Formula; Symmetry; Case; Functional; Result
CHf8N4; R-3m; arsenic-on-nitrogen substitution (As_N) (site 2 of 2), site fraction 1/8; DFT-PBEsol; density of states N(E) averaged over approximately EF ± 0.4 eV 0.433 states/eV per atom
willemite (O4SiZn2); -; -; r2SCAN+D3(BJ); direction-averaged hole mass mh (harmonic mean) 2.846 m0
CoSn4; Ccce; -; DFT-PBEsol; formation enthalpy -0.1 eV atom⁻¹
La3Bi2S; P-3m1; (11-20) surface, 4.5 Å film; HISS; calculated bandgap 0.0 eV
S2Sb6Te7; C2/m; -; PET-MAD-S 1.6+D3(BJ) (machine-learned potential); lowest zone-center optical phonon frequency (negative if imaginary) -37.25 1/cm
Co2Si3V; R3m; (11-20) face, film thickness 7.5 Å; DFT-r2SCAN; γ_surf 2.3 J/m2
Rb2KAt3; P-3m1; (11-20) surface, 7.8 Å film; PET-MAD-S 1.6 (machine-learned potential); γ_surf 0.2 J/m2
Cu2ZnO3; Pmmn; -; DFT-PBEsol; V/N 10 Å³/atom